Calculated properties

Al7BN8 (Cm), P_{Al} center, ordered alloy, Wyckoff position 4b coordinated by 4 N atoms at 1.88 Å on average, using elemental reservoirs by r2SCAN with HSE06 band edges (remark: a lower state may be missing; not checked against measurements) => defect formation energy with E_F halfway between the VBM and CBM 2.01 eV, most stable charge state with the Fermi level at midgap 2 e
2H-tungsten disulfide, P_{S} center, atoms exchanged with reservoirs of the pure elements by HSE06 (remark: not checked against measurements) => defect formation energy with E_F halfway between the VBM and CBM 1.12 eV, most stable charge state with the Fermi level at midgap -1 e, formation energy in the 0 charge state with the Fermi level at the valence band maximum 1.80 eV, formation energy in the -1 charge state with the Fermi level at the valence band maximum 1.92 eV
zinc-blende cadmium sulfide, Ag_{Cd} center, atoms exchanged with reservoirs of the pure elements by r2SCAN with HSE06 band edges (remark: not checked against measurements) => defect formation energy with E_F halfway between the VBM and CBM 2.14 eV, most stable charge state with the Fermi level at midgap -1 e
3R-molybdenum disulfide, C_{S} center, 3a site, 3-fold coordinated by Mo, average neighbour distance 2.40 Å, with elemental reservoirs by rev-vdW-DF2 with HSE06 band edges (remark: not checked against measurements) => defect formation energy with E_F halfway between the VBM and CBM 3.77 eV, most stable charge state with the Fermi level at midgap 0.00 e